Computed values

crystal & symmetry & case & method & result \\
\hline
cubic TaGe & P2$_1$3, #198 & (110) face & r2SCAN & work function 4.69 eV \\
CrB-type scandium monosilicide & Cmcm, #63 & O$_\text{i}$ defect & r2SCAN & binding energy of a single interstitial O atom 3.67 eV; relaxation volume of one O interstitial 6.1 Å3; change in total magnetic moment of the cell on adding one O atom 0.00 μ_B \\
Ca2ZrO4 & Pbam & (111) surface & r²SCAN+rVV10 & electron affinity (semilocal DFT) 1.02 eV; E$_{vac}$ − E$_{VBM}$ (semilocal DFT) 5.36 eV \\
PbSn2As2 & R-3m & (0001) surface & r²SCAN+rVV10 & surface energy γ 0.47 J m-2 \\